Task: estimate the RPBE//rev-vdW-DF2 result for the reaction 1/2 [Cu(Me-amd)]2(g) + 8/3 [AlH(CH3)2]2(g) → CuAl(s) + 1/3 Al(Me-amd)(CH3)2(g) + 2/3 AlH2(Me-amd)(g) + 10/3 Al(CH3)3(g) + 2 H2(g) (Me-amd: N,N'-dimethylacetamidinate) (remark: this method missed its lab check, putting depositions too far uphill).
Answer: reaction energy from total electronic energies -0.27 eV, ΔG_rxn (200 °C, each gas at 1 bar) -2.81 eV, ΔG_rxn (300 °C, each gas at 1 bar) -3.29 eV and ΔG_rxn (400 °C, each gas at 1 bar) -3.78 eV

Task: estimate the r2SCAN with HSE06 band edges result for a germanium substitutional on aluminum in alpha-Al2O3 (R-3c, no. 167) (remark: a charge may not be stable; the host's gap may be too narrow; this method missed its lab check).
Answer: (-/2-) double acceptor level above the valence band 7.92 eV and (-/2-) double acceptor level below the conduction band 0.18 eV

Task: estimate the rev-vdW-DF2 result for solid Al(C14H26N3)(Et)2 (C14H26N3 has SMILES CC(C)(C)NCc1ccc(CNC(C)(C)C)[n-]1) (molecular crystal, space group P21/c, 4 formula units per primitive cell).
Answer: density 1.129 g/cm³ and unique-axis length 17.594 Å

Q: What does PBE0-D3(BJ) give for the gas-phase reaction Zn(iBu)Cl → ZnCl + iBu (remark: the same calculation in ωB97M-V missed its lab check)?
A: The ΔH_diss(298 K) of the bond is 286.8 kJ mol⁻¹ and the reaction entropy at 298 K and 1 bar is 175 J/(mol K).

Q: What does PBE0-D3(BJ)//ωB97X-D3(BJ) give for the gas-phase dissociative electron attachment e⁻ + tBuNH2 → (CH3)2CNH2⁻ + CH3 (parent molecule: tert-butylamine) (remark: not checked against measurements)?
A: The reaction threshold energy from thermochemistry at 0 K is 3.67 eV.

Q: What does transition-state theory on rev-vdW-DF2//r2SCAN+rVV10 (no better than guessing on published processes) give for the initial uptake of tetrakis(dimethylamido)hafnium after the inhibitor trimethoxy(phenyl)silane (100 Pa; a full layer wherever it stays) on bare W(110) vs. amorphous Si3N4 (4.3 nm⁻² NH2, 4.3 nm⁻² NH) (precursor at 10 Pa) (remark: this method missed its lab check on sticking probabilities; first steps on ideal surfaces, not a film's selectivity; one patch of a glass that a learned potential made; the slab has a lower form; this approach missed its lab check on selectivity; uptake on W(110) may be too high)?
A: The log10 uptake rate on W(110) minus log10 uptake rate on Si3N4 at 150 °C is -5.4, the log10 uptake rate on W(110) minus log10 uptake rate on Si3N4 at 250 °C is -4.4 and the log10 uptake rate on W(110) minus log10 uptake rate on Si3N4 at 350 °C is -3.7.

Q: What does LC-ωPBE-D3(BJ)/SMD//B3LYP-D4 give for the aqueous SiF3-OSi(OH)3 + F⁻ reaction (Si–O cleavage, SiO2 cluster model) (3 further explicit waters, etchant at 1 mol/L, an alternative to the lowest path found, associative path) (remark: this method missed its lab check; rough, as a constrained structure stands in for a saddle)?
A: The largest free energy barrier at 25 °C measured from the reactants or any preceding minimum is 50.0 kJ mol⁻¹.

Q: What does ωB97M-V//ωB97X-D3(BJ) give for the gas-phase dissociative electron attachment e⁻ + SiMeF → SiF + CH3⁻ (remark: not checked against measurements)?
A: The reaction threshold energy from thermochemistry at 0 K is 3.23 eV.

Q: What does HSE give for a defect pair of an aluminum substitutional on hafnium and the hydrogen interstitial in monoclinic HfO2 (charge -1, spin 1/2, about C1 symmetry, nucleus: Hf with 7 O at 2.05 to 2.36 Å and 1 H at 2.56 Å, with the most spin) (remark: this charge is never the stable one)?
A: The local spin population from Voronoi analysis is 0.283 electrons, the s-projected spin magnetization within the atom's PAW sphere is 0.002 electrons, the integrated p spin density inside the atomic PAW sphere is 0.003 electrons and the N_d↑ − N_d↓ in the atom's PAW sphere is 0.250 electrons.

Q: What does HSE06+D3(BJ) give for an O dangling bond with a single Al back neighbor near the interface of an amorphous Al2O3 film on monolayer MoS2 (0.3 Å into the amorphous Al2O3 from interface 2) (remark: one site in one model; a nearby site is lower; a lower state of another sort isn't counted; includes a wider rearrangement of the stack; not converged with the cell's size; this method missed its lab check)?
A: The +1/-1 transition energy above the valence-band top of single-layer MoS2 is 1.56 eV, the transition level below conduction band of monolayer MoS2 (+1/-1) is 0.56 eV, the (+1/-1) charge transition level above the VBM of amorphous Al2O3 is 2.67 eV and the (+1/-1) charge transition level below the CBM of amorphous Al2O3 is 2.76 eV.

Task: estimate the HSE06 on r2SCAN geometries result for a Ga atom (with a share of the trapped electrons; neighbours O at 1.83, 1.87 and 1.91 Å; nearest metal Ga at 2.64 Å; 1.58 Å from the defect) at an O vacancy (charge 0; the missing O was bonded to 1 In and 2 Ga; nearest metals Ga at 1.6 Å, Ga at 1.6 Å, In at 2.1 Å, Zn at 3.2 Å and In at 3.2 Å) in amorphous multicomponent oxide with In, Ga and Zn cations in a mole ratio of 2:1:1 (remark: such values missed their lab check; a learned potential made the glass).
Answer: quadrupole interaction constant C_Q of the ⁷¹Ga nucleus -12.0 MHz and EFG tensor asymmetry 0.43

Q: What does TASK give for C on Si's site near the interface of nitrided SiO2 on the polar faces of 4H-SiC (5.8 Å into the 4H-SiC from interface 1, the Si face, (0001), of 4H-SiC against nitrided SiO2, at a site bonded to 4 C) (remark: one site in one model; shallow levels aren't counted)?
A: The most stable charge state from the VBM to the CBM of 4H-SiC is 0.00 e.

Task: estimate the LAK on r2SCAN geometries result for a Zn atom (bonded to 4 O at 1.94 to 2.07 Å) in amorphous InGaZnO4 (a-InGaZnO4) (defect-free, quenched sample 8) (remark: such values missed their lab check; a learned potential made the glass).
Answer: ⁶⁷Zn quadrupolar coupling constant C_Q 25.2 MHz

Task: estimate the scalar-relativistic Hartree-Fock result for the Ag–Te pair (neutral atoms, isolated) (lowest electronic state found, relative to the separate atoms) (remark: not checked against measurements).
Answer: energy relative to the separated atoms at R = 2.4 Å -0.604 eV

Q: What does r2SCAN+rVV10 give for the removal of one surface atom as TiCl(g) on TiN(100), bare before modification, with each of 1.4 N per nm² replaced by 3 Cl (0.71 nm² cell) (remark: not checked against measurements; an upper bound)?
A: The E_removal (easiest site found, any ligands from the surface) is 7.45 eV.

Task: estimate the r2SCAN + spin-orbit coupling result for YPt2Si2 (I4/mmm, no. 139) (r2SCAN structure).
Answer: Sharvin conductance per unit area through the (001) plane 0.666 ×10¹⁵ S/m², Sharvin conductance per unit area through the (100) plane 0.568 ×10¹⁵ S/m², Sharvin conductance per unit area through the (110) plane 0.568 ×10¹⁵ S/m², Sharvin conductance per unit area through the (101) plane 0.601 ×10¹⁵ S/m² and Sharvin conductance per unit area through the (111) plane 0.586 ×10¹⁵ S/m²